LDA run on Pb2Al2O5 (Immm) finished: calculated smallest direct gap = 2.190 eV
HSE06 run on Ca4H6BrCl (C2/m), uniaxial strain ∥ [010]: -3% finished: calculated smallest direct gap = 2.845 eV, elastic strain energy = 3.078 meV per atom, σ (uniaxial, tension positive) = -2.103 GPa
HSE06 run on YLu2NbO7 (Cmcm), at the lattice parameters of LaLu2NbO7 finished: calculated smallest direct gap = 4.364 eV
HISS run on CF3I (Cmce), 1.5 GPa finished: calculated smallest direct gap = 5.045 eV, hole effective mass (harmonic mean over directions) = 1.386 m0